Simulation summary

Sn$_2$Si$_2$SSe$_7$ [P1]
functional: PBEsol
calculated band gap: 1.6 eV

AgFeAs [P4/nmm], (0 0 1) face, slab thickness = 18.3 Å
functional: revPBE
remark: doubtful
calculated band gap: 0.0 eV